Simulation summary

According to TASK, oxygen vacancy (V_O) close to the interface between amorphous HfO₂ and amorphous SiO₂ (0.8 Å into the amorphous SiO2 from interface 1) (remark: one site in one model; a metastable level in HSE06; a nearby site is lower; a lower state of another sort isn't counted; the same calculation in HSE06 missed its lab check) has a +2/+1 CTL referenced to the VBM of amorphous HfO₂ of 1.91 eV.